Formula & Case & Method & Remark & Relative energy with respect to the wurtzite phase [meV per formula unit] \\
\hline
Al$_{0.75}$Sc$_{0.25}$N in the flat-layer P6_3/mmc-type hexagonal structure (planarity imposed), with Ca on 4.17% and Si on 4.17% of cation sites & stress-free, Al$_{32}$Sc$_{12}$Si$_2$Ca$_2$N$_{48}$ SQS supercell, one configuration & DFT (PBEsol) & not checked against measurements & 93.6 \\